Calculated properties

## ZnCd5Se6 [R3, no. 146]
HSE06@PBE results
calculated lowest direct band-gap energy E_dir: 1.404 eV